HSE run on Ta5NbW6 (space group Immm, No. 71) finished: density of states N(E) averaged over approximately EF ± 0.4 eV = 0.652 states/eV per atom
r²SCAN run on Co3CuAl3 (space group Cm, No. 8) finished: density of states N(E) averaged over approximately EF ± 0.4 eV = 0.571 states/eV per atom, degree of spin polarisation around EF = -45.42 %, largest single-site spin moment (m_max) = 2.005 μ_B
r²SCAN run on BaPt2Au3 (space group P6/mmm, No. 191) finished: density of states N(E) averaged over approximately EF ± 0.4 eV = 0.401 states/eV per atom
optB86b-vdW run on RhPtGe (space group F-43m) finished: density of states N(E) averaged over approximately EF ± 0.4 eV = 0.391 states/eV per atom